DFT results

With HSE06-D3(BJ)//r2SCAN+rVV10, we obtain for the reaction Ga(CH3)3(g) + H* → Ga(CH3)2* + CH4(g) (exchange with a surface group; the two bonds swap partners) at a surface Si atom on H-covered Si(111) (1.15 nm² cell) (remark: not checked against measurements) an activation barrier (from the adsorbed state) of 1.17 eV, a transition-state energy (relative to the separated reactants) of 0.67 eV, a reverse barrier (from the adsorbed products) of 1.89 eV and an overall barrier (largest rise from any state to a later one, desorption included) of 1.17 eV.

Calculations on the etch step (*O)3SiF + HF(g) + HF(g) → (*O)2SiF2 + *OH + HF(g) (HF breaking the Si-O back bond, with a second HF as the proton's relay; once the site has reacted with 1 HF) on α-quartz SiO₂(0001) (bare, siloxane-bridged surface, no silanols) (1.44 nm² cell) with r2SCAN+rVV10 (remark: this method missed its lab check on barriers) yield an activation barrier (from the adsorbed state) of 0.75 eV, a transition-state energy (relative to the separated reactants) of -0.03 eV and a reverse barrier (from the adsorbed products) of 0.21 eV.

Calculations on the etch step (*Ge)GeHF2 + HCl(g) → *GeH + GeHClF2(g) (HCl breaking the last Ge-Ge back bond) on slab of Ge(111) whose top-layer atoms are each capped with one H (1.25 nm² cell) with HSE06-D3(BJ)//r2SCAN+rVV10 with a ωB97M-V cluster correction (remark: r2SCAN+rVV10 missed its lab check on barriers) yield an activation barrier (from the adsorbed state) of 1.88 eV, a transition-state energy (relative to the separated reactants) of 1.61 eV and a reverse barrier (from the adsorbed products) of 1.81 eV.

With r2SCAN+rVV10, we obtain for the etch step (*N)2SiF2 + HF(g) → (*N)SiF3 + *NH (HF breaking the Si-N back bond, with a neighbouring group of the surface as the proton's relay; once the site has reacted with 1 HF) on amorphous Si3N4 with 4.3 NH2 and 4.3 NH per nm² (at the Si that starts bonded to F at 1.59, F at 1.61, N at 1.73 and N at 1.75 Å, whose 1.73 Å bond breaks, 1.16 nm² cell) (remark: this method missed its lab check on barriers; a proton is already shared or passed in the adsorbed state; its edge-sharing tetrahedra may be unusually reactive; one patch of a glass that a learned potential made; one site of one small amorphous model; the surface is metastable, as it has a lower form) an activation barrier (from the adsorbed state) of 1.92 eV.